Simulation summary

Task: estimate the rev-vdW-DF2 result for MoO2Cl adspecies on the Si termination of Mo3Si(110) (remark: this method missed its lab check on binding energies).
Answer: Gibbs free energy change on adsorption (harmonic) at 200 °C and 10 Pa -2.82 eV, Gibbs free energy change on adsorption (harmonic) at 300 °C and 10 Pa -2.52 eV and Gibbs free energy change on adsorption (harmonic) at 400 °C and 10 Pa -2.22 eV

Q: What does optB88-vdW//rev-vdW-DF2 give for CH3N(C)CH2CNCH3* → CH3N(C)CH2CNCH2* + H* on Ni(111) (remark: not checked against measurements)?
A: The reaction energy with each species adsorbed separately is 0.51 eV.

Q: What does r²SCAN+rVV10 give for NH2 on an amorphous Al2O3 film surface with [OH] = 7.2 nm⁻² (molecular adsorbate, areal density 0.90 nm⁻²) (remark: one small patch, and a learned potential made the glass; the surface is metastable, as it has a lower form)?
A: The shortest N-Al bond length between adsorbate and surface is 2.00 angstrom and the maximum adsorption-induced N–H bond length change is -0.007 angstrom.

Task: estimate the HSE06 on r²SCAN geometries result for an H atom (neighbours In at 1.89 Å (which has 5 O), In at 1.94 Å (4 O); nearest O at 2.62 and 2.94 Å) at an O vacancy holding two H (charge 0; as two H on metals; the missing O was bonded to 2 In and 2 Zn; nearest metals In at 2.2 Å, In at 2.2 Å, Zn at 2.6 Å, Zn at 3.1 Å and In at 3.7 Å) in amorphous In-Ga-Zn oxide (In:Ga:Zn = 2:1:2) (remark: such values missed their lab check, which had only other elements; a learned potential made the glass).
Answer: quadrupolar coupling C_Q(²H) 0.066 MHz and asymmetry parameter η of the electric field gradient tensor 0.10

Q: What does transition-state theory on ωB97M-V//r²SCAN+rVV10 give for the reaction NH2* + FC6H4NH2 → C6H5FN* + NH3 on amorphous Si3N4, surface groups: 4.3 NH2/nm² + 4.3 NH/nm² (at a gas pressure of 10 Pa, in a 1.16 nm² simulation cell) (remark: r2SCAN+rVV10 missed its lab check on sticking probabilities; its edge-sharing tetrahedra may be unusually reactive; one patch of a glass that a learned potential made; the adsorbed and transition states count from slightly different forms of the surface; the slab has a lower form; with estimated vibrations)?
A: The Arrhenius activation energy of the reaction from the adsorbed state at 250 °C is 1.87 eV and the log10 k_fwd (k_fwd in s⁻¹, adsorbed reactant) at 250 °C is -6.1.

Task: estimate the DFT (r2SCAN) result for an O atom (bonded to 1 In and 2 Zn at 1.87 to 2.09 Å) in a-InGaZnO4 (low density, 5.24 g/cc) (quenched structure 1, no defects) (remark: such values missed their lab check; a learned potential made the glass).
Answer: ¹⁷O QCC (C_Q) 5.44 MHz and asymmetry parameter η of the electric field gradient tensor 0.67

Q: What does DFT (r2SCAN) give for an O atom (bonded to 3 In and 1 Zn; to 2 In and 1 Zn without the defect; 2.98 Å from the defect) at interstitial H (charge -1; as a hydroxyl; nearest metals In at 2.7 Å, In at 2.7 Å, In at 2.9 Å, In at 3.1 Å and Zn at 3.1 Å) in In-Zn-O in the amorphous phase (In:Zn at. ratio 1:1) (remark: such values missed their lab check; a learned potential made the glass; it may ionize in a larger cell; metals trap two of the electrons, and in HSE06 such forms are almost never as stable as charge +1; includes a lasting rearrangement of the glass)?
A: The ¹⁷O QCC (C_Q) is 3.73 MHz and the asymmetry parameter η of the electric field gradient tensor is 0.31.

Q: What does scalar-relativistic CCSD(T) give for an isolated pair of neutral La and W atoms (lowest electronic state found, classical scattering by the repulsive part of the potential, by centre-of-mass energy) (remark: not checked against measurements)?
A: The diffusion cross section at 100 eV is 5.55 Å².

Q: What does DFT (r2SCAN) give for an O atom (neighbours Ga at 1.87 Å (which has 4 O), Zn at 2.02 Å (4 O), Zn at 2.08 Å (4 O), Zn at 2.31 Å (4 O); 2.75 Å from the defect) at an O vacancy holding one H (charge +1; as H on metal; the missing O was bonded to 2 Ga and 1 Zn; nearest metals Zn at 1.9 Å, Ga at 1.9 Å, Ga at 1.9 Å, Ga at 3.2 Å and Ga at 3.4 Å) in amorphous InGaZnO_x (In/Ga/Zn molar ratio 1/1/4) (remark: not checked against measurements; a learned potential made the glass; without the cell's charged background, about 0.2 eV higher per unit of positive charge; with the core hole its sign may differ)?
A: The initial-state oxygen 1s core-electron binding energy minus its mean value in the film without defects is 0.34 eV and the initial-state chemical shift of the O 1s XPS binding energy from the same atom's defect-free value is 0.61 eV.

Q: What does ωB97M-V//ωB97X-D3(BJ) give for WF6 + Al(C2H5)3 → W(C2H5)F5 + Al(C2H5)2F (gas-phase ligand exchange) (remark: not checked against measurements)?
A: The ΔH_rxn at 298 K is -47.6 kJ mol⁻¹, the reaction Gibbs free energy (T = 100 °C, p = 1 bar) is -58.7 kJ mol⁻¹, the reaction Gibbs free energy (T = 200 °C, p = 1 bar) is -61.6 kJ mol⁻¹, the reaction Gibbs free energy (T = 300 °C, p = 1 bar) is -64.5 kJ mol⁻¹ and the reaction Gibbs free energy (T = 400 °C, p = 1 bar) is -67.4 kJ mol⁻¹.

Task: estimate the r²SCAN+rVV10 result for the polar Pca2₁ phase of ZrO2 with 12.5 cat.% Y and 6.25 cat.% Mo (cell and ions relaxed to zero stress, single Zr26Y4Mo2O64 SQS cell, single-domain state, 1 along the long axis, 3 along P measured from the fluorite phase) (remark: not checked against measurements).
Answer: stiffness tensor element c11 304 GPa, stiffness tensor element c22 343 GPa, stiffness tensor element c33 344 GPa, stiffness tensor element c23 112 GPa, stiffness tensor element c13 90 GPa and stiffness tensor element c12 115 GPa

Q: What does ωB97M-V/SMD//B3LYP-D4 give for the aqueous cleavage of the Si-O bond of Si(CH3)(OH)2-OSiH3 (a cluster model of a low-k organosilicate) by H2F3⁻ (3 further explicit waters, etchant at 1 mol/L, associative path) (remark: this method missed its lab check)?
A: The electronic complexation energy (reactant complex minus separated reactants) is -55.4 kJ mol⁻¹, the electronic energy of TS1 (Si–F bond formation and H transfer) relative to the separated reactants is -15.8 kJ mol⁻¹, the ΔE_elec of the first intermediate (adduct) vs. separated reactants is -43.0 kJ mol⁻¹, the TS2 electronic energy (H transfer, vs. free reactants) is -20.0 kJ mol⁻¹, the electronic energy change on forming the second intermediate (an adduct) from the isolated reactants is -25.1 kJ mol⁻¹ and the electronic energy of the third transition state relative to the separated reactants (Si-O breaks and 2 H transfers) is -16.6 kJ/mol.